DFT (LDA) predicts that ZrCu2S3 (space group P2_1/m) (remark: doubtful: it relaxed to a cell whose proportions differ from the given one's by over 8%) has a me* of 0.80 m₀.
DFT-r2SCAN predicts that NiPtSi2 (space group Pm) (under biaxial strain of -1.6% in the (001) plane) has an a-axis lattice constant of 5.272 Å, a b-axis lattice constant of 3.407 Å, a lattice parameter c of 11.85 Å, a density ρ of 9.674 g/cm³, a mean NN distance of 2.326 Å and a shortest Ni–neighbor distance in the first coordination shell of 2.254 Å.
DFT-r2SCAN gives MnCaBaO4 (space group I4mm) ([001] axis strained by +1.5%, remaining dimensions unchanged) (remark: doubtful) a me* of 0.41 m₀.
DFT-r2SCAN predicts that Ta2HfC (space group Amm2) has a cell volume per atom of 15.9 Å³/atom.
HSE03 gives Ag2BaGeSi (space group I4mm) a D(E) averaged from about 0.2 eV below to about 0.2 eV above EF of 0.330 states/eV per atom.
DFT-HSE06 predicts that CuPd2Co2 (space group I4mm) has a magnetic moment of 0.85 μB/atom.
DFT-r2SCAN gives Cr2MgSrO8 (space group I-4m2) a cell volume per atom of 13.5 Å³/atom.
PET-OMAD-S (machine-learned potential) predicts that AlPdLa (space group P-6m2) (remark: doubtful: it relaxed to a cell whose proportions differ from the given one's by over 8%) has an E_f of -0.72 eV atom⁻¹.
DFT-PBEsol gives NiBaF6 (space group R-3m) (under biaxial strain of +4.5% in the (0001) plane) an avg. in-plane stress (+ = tension) of 3.127 GPa.
DFT-r2SCAN gives Li12As2BiP (space group Imm2) (-2.4% axial strain in the [010] direction) a cell volume per atom of 16.3 Å³/atom.
DFT-PBEsol gives CuCsSe (space group Cmcm) a shear modulus (VRH average) of 6.26 GPa, a Young's modulus E in the Hill approximation of 16.63 GPa, a Hill-averaged Poisson ratio of 0.328, a longitudinal sound speed in the polycrystalline material of 2.383 km s⁻¹ and a vt (polycrystal) of 1.206 km s⁻¹.
rev-vdW-DF2 gives GaAlS2Se (space group Cmc2_1) a me* of 0.41 m₀.
DD-RSH-CAM gives cubic CaSiO3 perovskite (space group Pm-3m) a calculated direct band gap of 8.827 eV.
DFT-PBEsol predicts that Sn2Ge5Te7 (space group R-3m) (-2% axial strain in the [0001] direction) has a strain energy of 2.270 meV per atom and a uniaxial normal stress (compression negative) of -1.281 GPa.
MACE-MPA-0 (machine-learned potential) gives Ni4Cr (space group I4/m) a shear modulus (VRH average) of 99.92 GPa, a Young's modulus E in the Hill approximation of 257.8 GPa, a c11 of 312.3 GPa, a c12 of 134.4 GPa, a c13 of 165.5 GPa and a c33 of 285.4 GPa.
SCAN+rVV10 gives CoAl5 (space group P-62m) a D(E) averaged from about 0.2 eV below to about 0.2 eV above EF of 0.650 states/eV per atom.
DFT-HSE06 predicts that In4CdP4S (space group R3m) (under biaxial strain of +2% in the (0001) plane) has a cell volume per atom of 26.4 Å³/atom.
GLLB-SC predicts that SbGaCl6 (space group R-3) has a me* of 0.78 m₀.
BEEF-vdW predicts that Rh5Ca (space group P6/mmm) has a D(E) averaged from about 0.2 eV below to about 0.2 eV above EF of 1.545 states/eV per atom.
r²SCAN-L gives Ta2W3 (space group R-3m) a D(E) averaged from about 0.2 eV below to about 0.2 eV above EF of 0.569 states/eV per atom.
DFT-PBEsol gives Sr5N2Se2 (space group C2/m) (remark: without LO-TO splitting) a top zone-centre optical mode of 365 cm^-1.
DFT-HSE06 gives Ac2SeTeH2 (space group P-3m1) a calculated electronic band gap of 2.91 eV.
MACE-MPA-0 (machine-learned potential) gives BaCuZn2 (space group Cmcm) an E_f of -0.17 eV atom⁻¹.
BEEF-vdW predicts that GaNi2Y (space group P6_3/mmc) (under biaxial strain of -4.5% in the (0001) plane) has a D(E) averaged from about 0.2 eV below to about 0.2 eV above EF of 0.619 states/eV per atom, a strain energy of 51.76 meV per atom and an avg. in-plane stress (+ = tension) of -10.93 GPa.
PBE0 predicts that ZnCu2SiTe4 (space group P1) has a calculated electronic band gap of 1.60 eV. As measured, ZnCu2SiTe4 (tetragonal, I-42m) has a band gap of 1.47 eV.
GW (G0W0 from HSE06) gives SnLa2MgO6 (space group R-3) a calculated electronic band gap of 6.77 eV.
DFT-PBEsol gives FeRh4 (space group R-3m) (at a pressure of 12 GPa) a relative change in volume ΔV/V0 of -4.042 %.
MACE-MPA-0 (machine-learned potential) gives CdNiCu4 (space group P4/mmm) (remark: doubtful: it relaxed to a cell whose proportions differ from the given one's by over 8%; without LO-TO splitting) a top zone-centre optical mode of 226 cm^-1.
MACE-MPA-0 (machine-learned potential) predicts that CoCa4Se5 (space group R-3m) (remark: without LO-TO splitting) has a top zone-centre optical mode of 258 cm^-1.
r²SCAN+D3(BJ) gives SnGeBi4Te8 (space group Cm) (+3% axial strain in the [010] direction) a longest Bi–neighbour distance in the first coordination sphere of 3.297 Å and a mean transverse normal strain of -1.058 %.
rVV10 gives Sn2NiF6 (space group P-3) (spins alternating (10-10) planes) a maximum local spin moment of 1.674 Bohr magnetons and a total energy relative to the FM-initialised calculation of -0.05 meV per Ni atom.
DFT-PBEsol predicts that InBiTeSe (space group R3m) has a cell volume per atom of 29.7 Å³/atom.